First-principles data

cubic AgAlCl6FrK (No. 216) | PET-MAD-S 1.6 (machine-learned potential) | bulk modulus: 32 GPa
monoclinic Al4AsBiPSb (No. 6) | PBEsol | volume: 25.9 Å³/atom
tetragonal strontium platinum aluminum germanide SrPt2AlGe (No. 129) | PBEsol | volume: 19.3 Å³/atom
trigonal zirconium molybdate (No. 164) | r²SCAN+rVV10 | theoretical smallest direct gap: 3.592 eV
tetragonal As4Cd2GeSi (No. 121) | r2SCAN | volume: 24.8 Å³/atom
orthorhombic Al5As4Sb (No. 44), biaxially strained by +1.2% in the (001) plane | r2SCAN | theoretical smallest direct gap: 1.242 eV
IrNi7Ge4 (P-3m1) | SevenNet-0 (machine-learned potential) | volume: 12.2 Å³/atom
rhombohedral intermetallic Rh3Cu2 (No. 166) | MACE-MPA-0 (machine-learned potential) | volume: 13.5 Å³/atom
MnZnGa4O8 (F-43m), -1% biaxial strain in the (111) plane | r2SCAN | largest spin moment on one atom: 4.453 μB | energy relative to the unstrained cell: 2.457 meV/atom | mean in-plane stress, positive in tension: -3.638 GPa
tetragonal intermetallic CoGaAl (No. 131) | LDA | density of states within about 0.2 eV of the Fermi level: 0.506 states/eV per atom
Ti8FeCo3In4 (P1) | LDA | density of states within about 0.4 eV of the Fermi level: 0.893 states/eV per atom
MnFeRhGe (F-43m) | HSE06 (remark: doubtful: the run may have ended in a false, metastable or unconverged electronic or spin state) | net magnetic moment: 1.39 μB/atom